Simulation summary

formula & space group & method & density of states within about 0.2 eV of the Fermi level [states/eV per atom] \\
\hline
Ga2 Ge1 O6 Zn1 & P-6m2 & LAK & 0.064 \\